Relaxed structures from a DFT study of Zn on Ga's site at the Ga core of the 30° Shockley partial in GaP (F-43m)

They can include metastable forms and reference structures, such as a clean host or a free molecule. Learned potentials proposed many of the starting structures, and made any amorphous part.

The defect in the dipole's cell (Ga287P288Zn, charge +1), relaxed in r2SCAN:
576
Lattice="20.6184 -18.908 0.9328 19.5518 18.908 -0.8187 0 0 15.4207" pbc="T T T"
P 12.015 9.04 -0.338
Ga 27.621 9.827 -0.278
P 16.534 5.895 -0.171
Ga 25.437 6.678 -0.184
P 18.738 9.033 -0.157
P 25.41 9.032 -0.197
Ga 14.258 9.822 -0.226
P 14.282 12.19 -0.208
P 21.069 2.741 -0.055
Ga 16.599 3.538 -0.104
Ga 23.282 3.529 -0.074
P 23.223 5.887 -0.136
Ga 18.765 6.674 -0.138
Ga 20.965 9.815 -0.149
P 20.967 12.175 -0.122
Ga 16.525 12.97 -0.135
Ga 23.188 12.959 -0.147
P 16.586 15.333 -0.062
P 23.209 15.318 -0.079
Ga 18.829 16.133 -0.031
P 12.473 -0.442 0.143
P 18.971 -0.4 0.071
Ga 14.629 0.396 0.058
Ga 21.186 0.384 0.058
Ga 12.494 -2.808 0.278
Ga 25.814 -2.76 0.252
P 28.164 -6.683 0.399
Ga 10.315 -6.058 0.449
P 30.418 -3.467 0.412
Ga 30.402 -5.854 0.494
P 10.346 -3.744 0.455
P 8.07 -6.739 0.568
Ga 5.862 -2.791 0.684
Ga 32.686 -2.704 0.808
P 5.904 -0.414 0.817
Ga 3.756 0.423 0.918
P 39.624 -0.405 1.039
Ga 37.417 0.4 1.084
P 4.059 2.771 1.149
P 32.847 -0.348 1.172
Ga 6.329 3.539 1.217
P 6.384 5.901 1.32
Ga 33.16 3.609 1.425
P 33.2 5.957 1.469
Ga 8.639 6.656 1.504
P 9.213 -0.602 1.615
P 10.986 2.695 1.627
P 30.946 2.895 1.612
Ga 28.748 6.749 1.626
P 28.74 9.089 1.638
Ga 10.893 9.85 1.565
Ga 13.214 3.528 1.737
P 13.162 5.889 1.663
P 26.555 5.908 1.737
Ga 15.401 6.675 1.741
P 15.385 9.037 1.714
Ga 24.298 9.814 1.74
P 17.726 2.746 1.849
Ga 26.606 3.547 1.799
P 19.885 5.888 1.799
Ga 22.107 6.671 1.791
P 22.078 9.03 1.775
Ga 17.621 9.819 1.767
P 17.635 12.182 1.794
P 24.293 12.17 1.764
Ga 19.866 12.968 1.815
P 28.873 -0.396 1.932
P 24.402 2.747 1.86
Ga 19.949 3.53 1.862
P 19.916 15.33 1.889
Ga 22.143 16.13 1.876
P 15.655 -0.399 2.039
P 22.31 -0.407 1.999
Ga 11.305 0.372 1.996
Ga 17.868 0.392 2.001
Ga 24.512 0.388 1.979
P 18.007 -16.141 2.103
Ga 20.233 -15.344 2.077
P 20.231 -3.546 2.116
Ga 15.78 -2.757 2.137
Ga 22.452 -2.764 2.124
P 20.295 -12.984 2.158
Ga 15.864 -12.177 2.214
Ga 22.528 -12.199 2.173
P 15.867 -9.823 2.242
P 22.548 -9.837 2.203
Ga 24.784 -9.058 2.25
Ga 18.089 -9.042 2.202
P 18.066 -6.685 2.189
P 24.775 -6.695 2.227
Ga 20.289 -5.904 2.177
P 13.574 -3.558 2.223
P 26.968 -3.544 2.216
Ga 30.929 0.632 2.226
Ga 13.613 -5.917 2.263
Ga 27.01 -5.907 2.299
Ga 9.189 -2.89 2.307
Ga 29.197 -2.719 2.26
P 29.279 -9.871 2.398
Ga 11.417 -9.066 2.371
P 11.404 -6.718 2.399
P 31.532 -6.675 2.451
Ga 6.956 -5.961 2.509
Ga 33.783 -5.916 2.642
P 6.973 -3.609 2.559
Ga 7.21 0.389 2.627
P 33.837 -3.55 2.713
Ga 36.102 -2.779 2.807
P 2.729 -0.409 2.849
Ga 0.533 0.404 2.895
P 36.331 -0.417 2.999
Ga 34.142 0.372 3.067
P 7.498 2.707 3.133
P 34.25 2.759 3.304
Ga 32.097 6.73 3.416
Ga 9.779 3.441 3.48
P 9.774 5.831 3.462
P 29.859 6.025 3.544
P 12.015 9.037 3.516
Ga 29.884 3.704 3.553
Ga 12.013 6.657 3.565
Ga 14.258 9.82 3.63
Ga 27.628 9.843 3.582
P 14.28 12.189 3.647
P 14.351 2.741 3.708
P 27.729 2.761 3.717
P 16.528 5.888 3.685
P 23.228 5.892 3.72
Ga 18.76 6.672 3.718
Ga 25.442 6.687 3.668
P 18.739 9.033 3.698
P 25.415 9.043 3.659
Ga 20.967 9.819 3.706
P 20.977 12.181 3.733
Ga 16.522 12.966 3.724
Ga 23.202 12.97 3.708
P 21.076 2.744 3.801
Ga 16.589 3.528 3.755
Ga 23.288 3.534 3.78
P 16.578 15.329 3.802
P 23.253 15.335 3.775
Ga 18.817 16.128 3.829
P 19.006 -0.402 3.926
P 25.612 -0.407 3.935
Ga 14.477 0.391 3.936
Ga 21.211 0.388 3.918
Ga 27.804 0.381 3.875
P 21.333 -16.138 3.998
Ga 16.906 -15.342 4.047
Ga 23.572 -15.341 4.015
Ga 19.116 -2.759 4.035
P 12.233 -0.417 4.041
P 16.963 -12.979 4.124
P 23.641 -12.981 4.103
Ga 19.187 -12.192 4.094
P 19.2 -9.831 4.126
Ga 21.428 -9.049 4.127
P 21.411 -6.689 4.113
Ga 16.955 -5.904 4.118
Ga 23.642 -5.911 4.14
P 23.587 -3.551 4.073
P 16.903 -3.547 4.061
Ga 12.44 -2.77 4.138
Ga 25.815 -2.76 4.109
Ga 25.884 -12.203 4.17
P 25.915 -9.836 4.19
Ga 14.761 -9.046 4.181
P 14.739 -6.693 4.175
P 12.547 -9.838 4.264
Ga 28.159 -9.053 4.298
P 28.171 -6.673 4.25
Ga 10.259 -5.897 4.314
Ga 30.411 -5.843 4.34
P 10.221 -3.507 4.326
P 30.44 -3.449 4.251
P 8.059 -6.713 4.428
Ga 5.933 -2.791 4.534
Ga 32.733 -2.742 4.645
P 6.181 -0.424 4.63
Ga 3.934 0.396 4.744
Ga 31.016 0.629 4.722
P 39.588 -0.41 4.911
P 33.07 -0.413 5.019
Ga 37.398 0.403 4.961
P 4.088 2.758 4.995
Ga 6.346 3.529 5.058
P 6.394 5.896 5.163
Ga 33.195 3.624 5.253
P 33.213 5.966 5.322
P 31 2.876 5.427
Ga 8.643 6.657 5.351
Ga 10.894 9.852 5.417
P 10.943 2.671 5.507
P 13.15 5.873 5.522
Ga 28.751 6.745 5.49
P 28.742 9.086 5.497
Ga 13.194 3.504 5.602
Ga 26.607 3.55 5.627
P 26.556 5.909 5.591
Ga 15.392 6.666 5.596
Ga 22.106 6.672 5.645
P 15.382 9.031 5.569
P 22.076 9.029 5.631
Ga 17.619 9.815 5.622
Ga 24.295 9.81 5.596
P 17.636 12.178 5.649
P 24.287 12.165 5.626
P 17.729 2.747 5.701
P 24.405 2.747 5.716
Ga 19.951 3.532 5.714
P 19.885 5.889 5.653
Ga 19.868 12.968 5.668
P 19.921 15.331 5.738
Ga 22.149 16.135 5.719
P 15.673 -0.404 5.837
P 29.088 -0.338 5.779
Ga 17.877 0.392 5.825
Ga 20.231 -15.338 5.934
P 22.32 -0.404 5.87
Ga 24.525 0.39 5.851
P 18.004 -16.138 5.958
P 20.295 -12.978 6.014
Ga 22.526 -12.189 6.029
P 18.068 -6.681 6.049
Ga 20.292 -5.901 6.035
P 13.576 -3.564 6.045
P 20.235 -3.543 5.977
Ga 15.781 -2.761 5.976
Ga 22.459 -2.762 5.983
Ga 11.176 0.364 6.046
Ga 15.876 -12.17 6.066
P 15.872 -9.817 6.101
P 22.552 -9.828 6.058
Ga 18.093 -9.038 6.059
Ga 24.789 -9.048 6.106
P 24.787 -6.683 6.082
Ga 13.617 -5.921 6.102
P 26.999 -3.523 6.064
Ga 29.233 -2.686 6.099
P 29.28 -9.87 6.249
Ga 11.419 -9.071 6.19
P 11.407 -6.725 6.189
Ga 27.025 -5.892 6.15
P 31.531 -6.673 6.303
Ga 6.948 -5.97 6.38
Ga 9.156 -2.886 6.375
Ga 33.785 -5.927 6.503
P 6.948 -3.623 6.455
P 33.84 -3.561 6.579
P 2.759 -0.401 6.646
Ga 36.101 -2.776 6.673
Ga 0.555 0.405 6.714
Ga 7.08 0.407 6.682
P 36.314 -0.411 6.889
Ga 34.137 0.433 6.936
P 7.46 2.736 7.01
P 9.155 -0.595 7.061
P 34.259 2.79 7.158
Ga 9.756 3.461 7.349
P 9.765 5.844 7.32
Ga 32.098 6.744 7.265
Ga 29.888 3.627 7.359
P 29.88 5.971 7.39
Ga 12.009 6.662 7.421
P 12.014 9.04 7.371
Ga 27.62 9.829 7.439
P 16.532 5.896 7.54
Ga 25.437 6.677 7.523
P 25.409 9.032 7.514
Ga 14.259 9.817 7.486
P 14.284 12.185 7.506
P 14.373 2.741 7.56
P 27.721 2.782 7.568
Ga 16.597 3.54 7.607
Ga 23.284 3.532 7.633
P 23.222 5.889 7.575
Ga 18.763 6.675 7.572
P 18.737 9.034 7.555
Ga 20.964 9.816 7.562
P 20.966 12.176 7.59
Ga 16.526 12.967 7.579
Ga 23.187 12.96 7.565
P 23.209 15.319 7.634
Ga 27.903 0.433 7.674
P 21.071 2.742 7.656
P 16.588 15.331 7.658
Ga 18.832 16.132 7.685
P 21.339 -16.138 7.847
P 18.973 -0.398 7.785
P 25.7 -0.396 7.776
Ga 14.627 0.396 7.769
Ga 21.189 0.385 7.775
Ga 16.927 -15.333 7.907
Ga 23.58 -15.344 7.86
P 23.644 -12.983 7.95
P 16.887 -3.54 7.918
P 23.607 -3.541 7.927
Ga 19.105 -2.755 7.89
P 12.471 -0.442 7.854
P 16.969 -12.973 7.98
Ga 19.193 -12.187 7.951
Ga 25.889 -12.212 8.019
P 19.206 -9.827 7.981
P 25.916 -9.842 8.043
Ga 14.752 -9.04 8.036
Ga 21.434 -9.044 7.984
P 14.725 -6.685 8.032
P 21.421 -6.683 7.968
Ga 16.945 -5.899 7.974
Ga 23.653 -5.903 7.994
Ga 12.493 -2.808 7.989
Ga 25.841 -2.755 7.959
P 12.529 -9.814 8.118
P 28.168 -6.677 8.106
P 30.424 -3.464 8.107
Ga 28.159 -9.059 8.152
Ga 10.315 -6.057 8.16
Ga 30.408 -5.859 8.198
P 10.345 -3.743 8.166
P 8.069 -6.739 8.282
Ga 5.861 -2.79 8.396
Ga 32.698 -2.774 8.495
P 5.904 -0.413 8.531
Ga 3.756 0.423 8.633
P 32.968 -0.404 8.819
P 39.636 -0.406 8.764
Ga 37.437 0.403 8.817
P 4.058 2.771 8.861
Ga 6.328 3.539 8.928
P 6.384 5.901 9.03
Ga 33.219 3.633 9.116
P 33.209 5.971 9.173
Ga 8.638 6.655 9.213
P 9.212 -0.602 9.325
Ga 30.987 0.64 9.259
P 10.985 2.695 9.337
P 30.99 2.924 9.317
Ga 28.759 6.729 9.333
P 28.745 9.073 9.347
Ga 10.892 9.848 9.274
Ga 13.213 3.528 9.447
P 13.161 5.89 9.373
P 26.559 5.907 9.445
P 15.384 9.038 9.428
Ga 24.297 9.813 9.45
Ga 26.603 3.551 9.499
P 19.883 5.889 9.509
Ga 15.399 6.676 9.453
Ga 22.105 6.673 9.501
P 22.077 9.03 9.486
Ga 17.62 9.819 9.48
P 17.634 12.182 9.509
P 24.293 12.17 9.475
Ga 19.865 12.968 9.528
P 17.724 2.747 9.558
P 24.406 2.746 9.565
Ga 19.947 3.531 9.57
P 19.916 15.33 9.604
Ga 22.143 16.129 9.589
P 15.652 -0.4 9.748
P 22.339 -0.403 9.704
P 28.99 -0.384 9.705
Ga 11.304 0.373 9.707
Ga 17.863 0.392 9.71
Ga 24.552 0.39 9.684
P 18.013 -16.137 9.819
Ga 20.24 -15.34 9.791
P 20.239 -3.541 9.825
Ga 15.779 -2.757 9.847
Ga 22.463 -2.76 9.832
P 20.299 -12.98 9.87
Ga 15.878 -12.17 9.922
Ga 22.531 -12.195 9.883
P 22.553 -9.832 9.914
Ga 18.094 -9.038 9.911
P 18.07 -6.681 9.898
P 24.785 -6.686 9.938
Ga 20.294 -5.9 9.886
P 13.573 -3.56 9.933
P 26.995 -3.53 9.928
P 15.871 -9.818 9.951
Ga 24.79 -9.052 9.96
Ga 13.613 -5.918 9.973
Ga 27.024 -5.901 10.01
Ga 9.189 -2.89 10.017
Ga 29.245 -2.748 9.992
P 29.278 -9.872 10.107
Ga 11.419 -9.07 10.079
P 11.404 -6.722 10.108
P 31.528 -6.677 10.163
Ga 6.955 -5.96 10.221
P 6.973 -3.609 10.27
Ga 7.212 0.39 10.339
Ga 33.781 -5.925 10.355
P 33.828 -3.558 10.43
Ga 36.09 -2.777 10.52
P 2.729 -0.409 10.566
Ga 0.533 0.404 10.618
P 36.282 -0.406 10.708
Ga 34.103 0.437 10.808
P 7.499 2.708 10.844
P 34.248 2.798 11.029
Ga 32.102 6.725 11.13
Ga 9.779 3.441 11.19
P 9.774 5.831 11.173
P 29.872 5.984 11.247
P 12.014 9.038 11.228
Ga 29.862 3.652 11.298
Ga 12.012 6.658 11.276
Ga 14.255 9.824 11.343
Ga 27.63 9.838 11.288
P 14.351 2.741 11.417
P 27.706 2.771 11.434
P 16.527 5.888 11.396
P 23.228 5.892 11.427
Ga 18.76 6.672 11.428
Ga 25.441 6.686 11.377
P 18.739 9.033 11.409
P 25.415 9.042 11.367
Ga 20.967 9.818 11.417
P 14.274 12.194 11.365
P 20.978 12.18 11.444
Ga 16.517 12.971 11.435
Ga 23.203 12.969 11.419
P 21.075 2.744 11.506
Ga 16.588 3.529 11.465
Ga 23.286 3.534 11.486
P 16.567 15.335 11.515
P 23.255 15.334 11.486
Ga 18.809 16.13 11.541
P 19.006 -0.402 11.629
P 25.657 -0.405 11.638
Ga 14.475 0.391 11.646
Ga 21.212 0.387 11.615
Ga 27.851 0.421 11.64
P 21.332 -16.138 11.713
Ga 23.572 -15.342 11.728
Ga 19.116 -2.759 11.742
Ga 16.919 -15.333 11.765
P 16.965 -12.972 11.837
P 23.64 -12.982 11.814
Ga 19.19 -12.188 11.805
P 19.202 -9.827 11.836
Ga 21.431 -9.046 11.837
P 21.414 -6.686 11.822
Ga 16.954 -5.905 11.828
P 16.903 -3.547 11.77
P 23.596 -3.547 11.781
Ga 12.44 -2.771 11.848
Ga 25.828 -2.763 11.824
P 12.232 -0.418 11.751
Ga 25.883 -12.205 11.881
P 25.913 -9.838 11.902
Ga 14.76 -9.048 11.891
P 14.738 -6.695 11.884
Ga 23.646 -5.909 11.85
P 12.545 -9.843 11.972
Ga 28.157 -9.058 12.009
P 28.166 -6.68 11.965
Ga 10.26 -5.899 12.024
P 10.221 -3.509 12.036
P 30.432 -3.47 11.988
P 8.061 -6.718 12.135
Ga 30.406 -5.859 12.06
Ga 5.934 -2.791 12.245
P 6.184 -0.423 12.341
Ga 32.715 -2.737 12.357
Ga 3.938 0.396 12.456
P 39.559 -0.407 12.623
P 32.939 -0.395 12.66
Ga 37.357 0.402 12.682
P 4.089 2.758 12.707
Ga 6.347 3.528 12.769
P 6.393 5.895 12.874
Ga 33.177 3.643 12.992
P 33.212 5.981 13.042
Ga 8.643 6.656 13.062
Ga 10.893 9.85 13.13
Zn 30.965 0.63 13.162
P 10.944 2.671 13.217
P 30.983 2.908 13.179
P 13.15 5.873 13.233
Ga 28.756 6.732 13.198
P 28.743 9.076 13.199
Ga 13.194 3.504 13.312
P 26.554 5.911 13.3
Ga 15.392 6.666 13.307
P 15.381 9.032 13.28
P 22.077 9.027 13.34
Ga 17.618 9.816 13.332
Ga 24.296 9.809 13.305
P 24.288 12.164 13.335
P 17.73 2.746 13.409
P 24.394 2.745 13.421
Ga 19.951 3.53 13.423
Ga 26.59 3.556 13.363
P 19.886 5.888 13.362
Ga 22.107 6.67 13.355
P 17.635 12.179 13.357
Ga 19.867 12.968 13.377
P 19.92 15.331 13.446
Ga 22.148 16.135 13.427
P 15.673 -0.405 13.545
Ga 17.878 0.391 13.531
Ga 24.512 0.386 13.544
Ga 20.225 -15.341 13.649
P 22.309 -0.407 13.563
P 28.979 -0.391 13.574
P 17.995 -16.14 13.677
P 20.29 -12.981 13.726
Ga 22.522 -12.193 13.74
Ga 20.291 -5.903 13.744
P 20.232 -3.544 13.685
Ga 15.781 -2.762 13.686
Ga 22.455 -2.764 13.689
Ga 15.876 -12.165 13.782
P 15.872 -9.814 13.813
P 22.546 -9.833 13.769
Ga 24.783 -9.057 13.818
Ga 18.093 -9.037 13.77
P 18.067 -6.681 13.759
P 24.776 -6.694 13.794
Ga 13.617 -5.923 13.812
P 13.576 -3.566 13.754
P 26.976 -3.548 13.785
Ga 29.207 -2.725 13.843
Ga 11.177 0.363 13.756
Ga 11.418 -9.075 13.901
P 11.407 -6.728 13.898
Ga 27.012 -5.91 13.867
P 29.279 -9.872 13.961
P 31.528 -6.677 14.022
Ga 6.95 -5.971 14.088
Ga 9.158 -2.887 14.085
Ga 33.775 -5.909 14.219
P 6.95 -3.625 14.164
P 33.815 -3.541 14.303
Ga 36.078 -2.768 14.384
P 2.754 -0.401 14.351
Ga 0.548 0.404 14.418
Ga 7.083 0.408 14.392
P 36.231 -0.4 14.595
Ga 34.017 0.421 14.666
P 7.462 2.736 14.72
P 9.157 -0.596 14.771
P 34.23 2.784 14.883
P 9.766 5.844 15.031
Ga 32.086 6.743 14.99
Ga 9.757 3.461 15.059
Ga 29.869 3.64 15.116
P 29.864 5.984 15.113
Ga 12.009 6.661 15.132
P 14.375 2.74 15.271
P 27.701 2.773 15.281
Ga 27.802 0.414 15.417
P 25.616 -0.406 15.486
P 21.338 -16.14 15.557
Ga 16.9 -15.341 15.623
Ga 23.579 -15.345 15.57
P 23.587 -3.552 15.637
P 16.886 -3.541 15.628
Ga 19.103 -2.757 15.599
P 16.96 -12.979 15.694
P 23.642 -12.985 15.66
Ga 19.184 -12.193 15.663
Ga 25.888 -12.215 15.729
P 19.2 -9.833 15.692
Ga 21.428 -9.05 15.695
Ga 14.749 -9.041 15.749
P 14.724 -6.685 15.743
P 21.412 -6.69 15.678
Ga 16.944 -5.9 15.685
Ga 23.642 -5.912 15.706
P 12.526 -9.813 15.832
P 25.914 -9.846 15.755
Ga 28.157 -9.061 15.864
